PdNiVTi$_5$ (No. 25), under biaxial strain of +4.5% in the (100) plane, other dimensions fixed; r²SCAN (remark: doubtful: two programs disagree under PBEsol); strain energy 60.39 meV atom⁻¹
GaZnTi (No. 187); r²SCAN; in-plane ρλ product 45.76 10⁻¹⁶ Ω m²; ρ$_0$ × λ (∥ c) 9.081 10⁻¹⁶ Ω m²
MgZn3Se3Te (Amm2), +1.5% biaxial strain in the (001) plane; PET-OMAD-S (machine-learned potential); V/N 25 Å³/atom
Li4BaAs2 (R-3m); GGA-PBEsol (remark: doubtful); orientationally averaged electronic relative permittivity ε$_r$,∞ 9.214; lattice thermal conductivity at 300 K, averaged over x, y and z 2.852 W/m·K; lattice thermal conductivity perpendicular to the c axis at 300 K 3.191 W/m·K; lattice thermal conductivity κ$_L$ along c at 300 K 2.172 W/m·K; orientation-averaged phonon thermal conductivity at 300 K for isotopically pure material 2.876 W/m·K; directionally averaged long-wavelength refractive index 3.035